Calculated properties

C14H16O2Pd (#20); r2SCAN+rVV10 shifted to the HSE06 gap; Abbe number Vd 6.6
BaSr2F7 (C2/m); r2SCAN shifted to the HSE06 gap; Abbe number Vd 3.0
KAcCuO3 (#12); r2SCAN shifted to the HSE06 gap; Abbe number Vd 8.1
NiHCl4 (#2); r2SCAN+U+rVV10 shifted to the HSE06 gap; Abbe number Vd 10
V2OF4 (#15); r2SCAN+U shifted to the HSE06 gap; Abbe number Vd 3.8
C16H12F3NO4 (#2); r2SCAN+rVV10 shifted to the HSE06 gap; Abbe number Vd 5.5
C9H5N (P-1); r2SCAN+rVV10 shifted to the HSE06 gap; Abbe number Vd 12
C10H12N2O3S (#2); r2SCAN+rVV10 shifted to the HSE06 gap; Abbe number Vd 6.0
FrSeO2Cl (#11); r2SCAN+rVV10 shifted to the HSE06 gap; Abbe number Vd 9.0
C14H10FNOS (P-1); r2SCAN+rVV10 shifted to the HSE06 gap; Abbe number Vd 10
SbNS2F6 (#12); r2SCAN+rVV10 shifted to the HSE06 gap; Abbe number Vd 7.9
Hg(PF6)I (#1); r2SCAN+rVV10 shifted to the HSE06 gap; Abbe number Vd 10
C15H9BrN2O (P-1); r2SCAN+rVV10 shifted to the HSE06 gap; Abbe number Vd 7.3
RbAlBr6 (#1); r2SCAN+rVV10 shifted to the HSE06 gap; Abbe number Vd 9.2
Au2SnF8 (#2); r2SCAN+rVV10 shifted to the HSE06 gap; Abbe number Vd 11
NaN3 (#12); r2SCAN shifted to the HSE06 gap; Abbe number Vd 31